Computed values

| formula | space group | system | theory | remark | result |
|---|---|---|---|---|---|
| monoclinic Tl₅F₃Br₂ | C2/m | - | HSE03+SOC | - | calculated electronic band gap 2.54 eV |
| tetragonal IrCo₂Al | P4/mmm | - | MACE-MPA-0 (machine-learned potential) | doubtful: it relaxed to a cell whose proportions differ from the given one's by over 8% | c44 152.4 GPa; isotropic Poisson ratio (VRH) 0.299; polycrystalline longitudinal elastic wave velocity v_l 5.232 km/s; polycrystalline shear wave velocity 2.803 km/s; Debye temperature from elastic constants 403.6 K |
| trigonal Nb₂WAlC₂ | P3m1 | Mo_W defect (3-fold site), 1-in-8 replacement | r²SCAN+rVV10 | doubtful: the cells may differ in a second way, such as a distortion that only some of them made, so their differences needn't come from the stated change | substitution energy -0.45 eV |
| monoclinic ordered GaSe₀.₅S₀.₅ | P2/m | 2D sheet, layer number N = 1 | r²SCAN+D3(BJ) | - | average nearest-neighbour interatomic distance 2.364 Å; thickness t measured between outermost atomic centres 4.823 Å; unit-cell parameter a 3.678 Å; cell parameter along the b axis 6.357 Å |
| Pt7Cu2 | P-31m | Au substituting for Cu, 1 in 6 | DFT (PBEsol) | - | N(E) within ~0.4 eV of E_F 1.117 states/eV per atom |
| monoclinic germanium disulfide | Pc | - | DFT (PBEsol) | - | unit-cell parameter a 6.797 Å; cell parameter along the b axis 22.56 Å; unit-cell parameter c 6.797 Å; cell angle beta (conventional cell) 107.7 deg |
| rhombohedral MgNi₄Ga₃ | R3̄m | - | HISS | - | N(E) within ~0.2 eV of E_F 0.255 states/eV per atom |
| Ag8In3 | C2/m | - | DFT (r2SCAN) | - | V/N 18.5 A^3/atom |
| Y2Sc12Se15S | P-4m2 | - | DFT (LDA) | - | N(E) within ~0.4 eV of E_F 0.455 states/eV per atom |
| tetragonal TaAu₄(110) surface | I4/mmm | 6.2 Å thin film | HSE12s | - | calculated electronic band gap 0.00 eV |
| CrMn2Si | P4/mmm | (110) surface, 3.9 Å film | WC | doubtful: the average over energy may be far from the value at the Fermi level itself, and can even change the other way | N(E) within ~0.2 eV of E_F 0.743 states/eV per atom |
| rhombohedral InSbTe₂(112̄0) surface | R3m | 10.7 Å thin film | MGGAC | doubtful: the gap is so narrow that the bands may be crossed or inverted | calculated electronic band gap 0.10 eV |